Calculated properties

formula & symmetry & case & method & remark & result & measured \\
\hline
AsO$_8$SbScY & I-4m2 & - & DFT-HSE06 & - & formation energy per atom -2.33 eV per atom & - \\
Ca2Ga2O5 & Ima2 & - & DFT-PBEsol & - & average volume per atom 12.0 Å^3/atom & - \\
paramontroseite vanadium dioxide & - & - & HSE12s & doubtful & computed electronic band gap 1.98 eV & VO2 (P21/c): band gap = 0.7 eV (300 K) \\
GaAl2P2Sb & I-4m2 & -1.2% uniaxial strain along [001] & vdW-DF-cx & - & strain energy E$_s$ 0.747 meV/atom; uniaxial normal stress (compression negative) -0.851 GPa & - \\
Ti2Zr4B3C & C2 & - & DFT-HSE06 & - & computed electronic band gap 0.00 eV & - \\
KBrCl2 & P63/mmc & on the lattice of RbBrCl2 & DFT-PBEsol & without LO-TO splitting & top zone-centre optical mode 298 cm^-1 & - \\
O$_8$P$_2$SrTa & C2/m & - & DFT-r2SCAN & - & average volume per atom 13.6 Å^3/atom & - \\
CsAcF4 & P4/mmm & +3% uniaxial strain along [001] & DFT-PBEsol & without LO-TO splitting & top zone-centre optical mode 341 cm^-1 & - \\
MnO (manganese(II) oxide) & Cmc2$_1$ & - & PBEsol+SOC & - & largest single-site spin moment (m$_{max}$) 4.168 Bohr magnetons; maximum absolute site-resolved orbital moment m$_{orb}$ 0.001 Bohr magnetons & MnO (rock-salt, Fm-3m): ordered moment = 4.7 μB (for Mn) \\
CoFeSi$_2$Sr & I-4m2 & (001) biaxial strain, ε = +2.25% & PET-OMat-S (machine-learned potential) & - & strain energy E$_s$ 10.95 meV/atom; ⟨σ$_∥$⟩ (tension positive) 4.510 GPa & - \\
Hf$_3$Rh$_2$Zr & P4/mmm & - & DFT (LDA) & doubtful: it includes the strain energy of another functional's geometry & formation energy per atom -0.61 eV per atom & - \\
SrCu2O2 & I41/amd & -1% uniaxial strain along [001] & r2SCAN+D4 & - & lowest zone-centre optic mode frequency (negative when imaginary) 55.88 cm^-1; ε$_∞$ (isotropic average) 5.600; zero-frequency electronic refractive index (directional average) 2.366; n$_e$ − n$_o$ -0.060 & - \\
Li12BiSb3 & Pm-3m & - & DFT-HSE06 & - & computed electronic band gap 0.91 eV & - \\
Rb$_4$SeTe & P4/mmm & - & PBEsol+D3(BJ)-ATM & without LO-TO splitting & top zone-centre optical mode 105 cm^-1 & - \\
HfTiWPd & P4mm & - & SOGGA11 & - & formation energy per atom -0.36 eV per atom & - \\
CdTaTi$_2$ & Fm-3m & - & DFT-PBEsol & - & Θ$_D$ (elastic) 258.6 K & - \\
CGe$_3$Si$_2$ & I-4m2 & - & DFT-PBEsol & - & lowest zone-centre optic mode frequency (negative when imaginary) 86.19 cm^-1 & - \\
AgCu$_4$Li$_5$ & Cmmm & - & DFT-PBEsol & doubtful: the cell and its end members may not have kept one structure & alloy formation enthalpy from the I4/mmm parent compounds Ag$_3$Cu$_2$ and Li$_3$Cu$_2$ -61.40 meV/atom & - \\
AlGa$_3$N$_4$ & P-43m & - & LDA (VWN) & - & computed electronic band gap 2.35 eV & Al0.25Ga0.75N (alloy, amorphous): optical gap = 4.1 eV (film, from transmission cutoff near 300 nm, UV-visible transmission) \\
Ca$_3$LaPd$_2$Zn$_4$ & C2 & - & HISS & - & average volume per atom 22.8 Å^3/atom & - \\
Ba$_4$GeO$_{12}$Sn$_3$ & P1 & - & DFT-PBEsol & - & ε$_∞$ (isotropic average) 3.652; zero-frequency electronic refractive index (directional average) 1.911 & - \\
AuSbSr$_2$ & Fm-3m & - & TPSS & - & average volume per atom 30.7 Å^3/atom & - \\
B$_2$HfZr$_2$ & C2/m & - & optB88-vdW & - & computed electronic band gap 0.00 eV & - \\
cubic antiperovskite Ca$_3$OSn & - & (110) biaxial strain, ε = +2.25% & DFT-PBEsol & without LO-TO splitting & top zone-centre optical mode 287 cm^-1 & - \\